compound, symmetry, system, method, remark, result, lab value
kyanite (Al2SiO5), P-1, "Bi substituting for Al (site 4 of 4), 1 in 8", DFT-HSE06, -, calculated widest gap near the Fermi level 5.218 eV; calculated gap between filled and empty levels 5.218 eV, "undoped Al2SiO5 (kyanite, P-1): band gap 9.4 eV (300 K, normal-incidence specular reflectance)"
Ba8Sb4OH2, I4/mmm, "neutral H vacancy, 30-atom cell", TASK, doubtful, calculated widest gap near the Fermi level 0.965 eV, -
YSc2GaN4, Pm, "neutral antisite Y on the Ga sublattice, 32-site supercell", PBE0, -, calculated widest gap near the Fermi level 3.542 eV; calculated gap between filled and empty levels 3.542 eV, -
Tl4ZrS4, C2/m, "substitutional O impurity at the S site (2-fold site), 1/12 substitution", DFT-HSE06, -, calculated widest gap near the Fermi level 1.756 eV; calculated gap between filled and empty levels 1.756 eV, -
ordered In0.25Ga0.5Al0.25As, P-42m, "substitutional Pb impurity at the In site, 1/4 substitution", DFT-HSE06, -, calculated widest gap near the Fermi level 0.933 eV; calculated gap between filled and empty levels 0.000 eV, -
Cd2SSe, Pmmn, "neutral Se-on-S antisite, 32-atom cell", r²SCAN0, doubtful, calculated widest gap near the Fermi level 1.552 eV; calculated gap between filled and empty levels 1.552 eV, -
6H-Ba3SrTa2O9, -, "substitutional Se impurity at the O site (5-fold site), 1/18 substitution", DFT-HSE06, -, calculated widest gap near the Fermi level 3.457 eV; calculated gap between filled and empty levels 3.457 eV, -
ScInZnSe3, Cmcm, "neutral antisite In on the Zn sublattice, 36-site supercell", DFT-HSE06, -, calculated widest gap near the Fermi level 1.672 eV; calculated gap between filled and empty levels 0.000 eV, -
RbAg2FeV2O8, P-3, "neutral antisite Rb on the Ag sublattice, 42-site supercell", DFT-HSE06, not the ground state, calculated widest gap near the Fermi level 3.204 eV; calculated gap between filled and empty levels 3.204 eV; net spin moment of the cell 15 μB; largest spin moment on one atom 4.168 μB, -
beta-CaB2H8, P42/m, "neutral interstitial H, 44-site supercell", DFT-HSE06, -, calculated widest gap near the Fermi level 3.692 eV; calculated gap between filled and empty levels 0.000 eV, -
In2MnZr2S6, C2/m, -, DFT-r2SCAN, not the ground state, calculated widest gap near the Fermi level 0.556 eV; calculated gap between filled and empty levels 0.556 eV, -
ZrO2, P42/nmc, -, DFT-HSE06, -, calculated widest gap near the Fermi level 5.742 eV; calculated gap between filled and empty levels 5.742 eV, band gap 5.8 eV (tetragonal)
CaP, P-62m, "substitutional As impurity at the P site (site 2 of 2), 1/36 substitution", DFT-HSE06, -, calculated widest gap near the Fermi level 0.999 eV; calculated gap between filled and empty levels 0.999 eV, -
Cs2GeClBr5, I4mm, "substitutional Si impurity at the Ge site, 1/4 substitution", DFT-r2SCAN, -, calculated widest gap near the Fermi level 1.966 eV; calculated gap between filled and empty levels 1.373 eV, -
Y3MnAlS7, P63, -, DFT-HSE06, not the ground state, calculated widest gap near the Fermi level 2.635 eV; calculated gap between filled and empty levels 2.635 eV; largest spin moment on one atom 4.458 μB, -
HgZn6Te7, P1, "As substituting for Te (site 1 of 7), 1 in 14", DFT-HSE06, -, calculated widest gap near the Fermi level 1.550 eV; calculated gap between filled and empty levels 0.000 eV, -
BeSnPAs, Cc, "substitutional Al impurity at the Be site, 1/8 substitution", OFR2, -, calculated widest gap near the Fermi level 0.860 eV; calculated gap between filled and empty levels 0.000 eV, -
Cu2HgSiS4, Pmn21, "Fe substituting for Hg, 1 in 4", DFT-HSE06, -, calculated widest gap near the Fermi level 1.879 eV; calculated gap between filled and empty levels 1.879 eV; net spin moment of the cell 4 μB; largest spin moment on one atom 3.554 μB, -
NaLiS, P4/nmm, "substitutional Pb impurity at the Na site, 25% Pb-doped", DFT-HSE06, -, calculated widest gap near the Fermi level 1.466 eV; calculated gap between filled and empty levels 0.000 eV; net spin moment of the cell 1 μB; largest spin moment on one atom 0.347 μB, -
InAsO4, Cmcm, "neutral As monovacancy, 36-site supercell", DFT-HSE06, doubtful: the cell isn't fully relaxed, calculated widest gap near the Fermi level 2.043 eV; calculated gap between filled and empty levels 2.043 eV; net spin moment of the cell 1 μB; largest spin moment on one atom 0.318 μB, -
Mg2SiO4, P-3m1, "substitutional Br impurity at the O site (site 1 of 2), 1/24 substitution", DFT-HSE06, -, calculated widest gap near the Fermi level 5.891 eV; calculated gap between filled and empty levels 0.000 eV, "undoped Mg2SiO4 (forsterite, Pnma): optical gap 7.5 eV (single crystal, onset of absorption, possibly excitonic, band gap may be higher, optical transmission)"
In4Al3PAs6, R3m, "neutral As monovacancy (site 4 of 6), 42-site supercell", DFT-HSE06, doubtful, calculated widest gap near the Fermi level 0.311 eV, -
LiSrHTa2O7, Ama2, "substitutional Ru impurity at the Ta site (6-fold site), 12.5% Ru-doped", HISS, -, calculated widest gap near the Fermi level 2.989 eV; calculated gap between filled and empty levels 2.989 eV; net spin moment of the cell 3 μB, -
PbCd5S6, Pm, "neutral Cd monovacancy (site 3 of 5), 24-site supercell", DFT-HSE06, -, calculated widest gap near the Fermi level 1.315 eV; calculated gap between filled and empty levels 0.000 eV, -